Calculated properties

Q: What does WC give for gold (Au) [Fm-3m]?
A: The DOS within ~0.2 eV of EF is 0.284 states/eV per atom, the mean magnitude of the group velocity on the Fermi surface is 13.37 10⁵ m/s, the G_VRH is 23.63 GPa, the Young's modulus (Voigt–Reuss–Hill average) is 67.83 GPa, the elastic stiffness constant C11 is 191.9 GPa and the elastic stiffness constant C12 is 165.7 GPa.
In the lab, it shows a shear modulus of 27 GPa (fcc), a Young's modulus of 78.5 GPa (fcc), a C11 of 186 GPa (fcc, single crystal, 298 K) and a C12 of 157 GPa (fcc).

Q: What does PBE give for In9MgLa2 [P-3m1] (+3% biaxial strain in the (0001) plane)?
A: The DOS within ~0.4 eV of EF is 0.586 states/eV per atom and the average in-plane stress (σxx + σyy)/2 (tensile > 0) is 2.451 GPa.

Q: What does rev-vdW-DF2 give for strontium digallide (SrGa2) [P6/mmm]?
A: The DOS within ~0.2 eV of EF is 0.450 states/eV per atom and the mean magnitude of the group velocity on the Fermi surface is 5.474 10⁵ m/s.

Task: estimate the MACE-MPA-0+D3(BJ) (machine-learned potential) result for Cs2MgS2O6 [R-3m].
Answer: formation energy from the elements -2.01 eV/atom